DFT results

* 2 Be_Ca in 16-formula-unit wurtzite CaO, disorder modeled by one quasirandom supercell at zero stress: LDA (remark: not checked against measurements; the wurtzite cell's phonons weren't tested) energy relative to the B1 phase 170.5 meV per formula unit